According to PET-MAD-S 1.6 (machine-learned potential), orthorhombic NaYSeTe (I2₁2₁2₁, No. 24) ((001) plane strained biaxially by -0.8%) has a strain energy of 0.803 meV/atom and a mean in-plane stress σ_∥ (positive = tensile) of -0.471 GPa. At the PET-OMAD-S (machine-learned potential) level, monoclinic Sc₂AlGaN₄ (scandium aluminum gallium nitride) (C2/m, No. 12) ((001) plane strained biaxially by +2.4%) shows a strain energy of 11.92 meV/atom and a mean in-plane stress σ_∥ (positive = tensile) of 7.535 GPa. At the MACE-MPA-0 (machine-learned potential) level, rhombohedral NiCoO₂ (nickel cobalt oxide) (R3̄m, No. 166) ((0001) plane strained biaxially by +1.2%) shows a strain energy of 1.993 meV/atom and a mean in-plane stress σ_∥ (positive = tensile) of 2.370 GPa. At the PBEsol level, rhombohedral Cd₅ZnSSe₅ (R3, No. 146) ((0001) plane strained biaxially by +0.5%) shows a strain energy of 0.377 meV/atom and a mean in-plane stress σ_∥ (positive = tensile) of 0.455 GPa. According to PET-OMAD-S (machine-learned potential), monoclinic Ba₂SrCaS₄ (barium strontium calcium sulfide) (P2/m, No. 10) (under uniaxial strain of +0.75% in the [100] direction) has a strain energy of 0.305 meV/atom and a stress along the uniaxial loading direction (positive for tension) of 0.455 GPa. According to PBEsol, tetragonal bismuth oxyselenide (I4/mmm, No. 139) ((100) plane strained biaxially by +1%) has a strain energy of 1.618 meV/atom and a mean in-plane stress σ_∥ (positive = tensile) of 1.405 GPa. According to r2SCAN, monoclinic Li₂SnGeSe₃S (Cm, No. 8) ((100) plane strained biaxially by +1.6%, remaining dimensions unchanged) has a strain energy of 3.211 meV/atom and a mean in-plane stress σ_∥ (positive = tensile) of 1.292 GPa. At the PET-OMat-S (machine-learned potential) level, Ba6Se3TeS2 (C2/m) (-1% biaxial strain in the (001) plane) shows a strain energy of 1.757 meV/atom and a mean in-plane stress σ_∥ (positive = tensile) of -0.760 GPa.